| Formula | Symmetry | Case | Method | Result |
|---|---|---|---|---|
| tetragonal TiIrPdZn | I-4m2 | 193Ir Mössbauer spectrum | r²SCAN | quadrupole splitting ΔEQ of Ir 0.96 mm/s; Vzz(Ir) 6.26 ×10²¹ V/m²; electric field gradient asymmetry η at the iridium nucleus 0.00 |
| orthorhombic Ba5Ir2O10 | C2221 | 193Ir Mössbauer spectrum | r²SCAN | quadrupole splitting ΔEQ of Ir 4.83 mm/s; Vzz(Ir) 31.2 ×10²¹ V/m²; electric field gradient asymmetry η at the iridium nucleus 0.18 |
| CaIrGa4 | Pmma | 193Ir Mössbauer spectrum | r²SCAN | quadrupole splitting ΔEQ of Ir 0.26 mm/s; Vzz(Ir) 1.52 ×10²¹ V/m²; electric field gradient asymmetry η at the iridium nucleus 0.85 |
| tetragonal Ta4Nb4Au | I4/mmm | 197Au Mössbauer spectrum | r²SCAN | quadrupole splitting ΔEQ of Au 0.90 mm/s; Vzz(Au) 8.52 ×10²¹ V/m²; electric field gradient asymmetry η at the gold nucleus 0.00 |